compound	symmetry	system	method	volume per atom [Å³ per atom]
Cu2Ga2S3Se	C2, #5	C2 ordering, 42% unlike pairs	PET-OMat-S+D3(BJ) (machine-learned potential)	19.2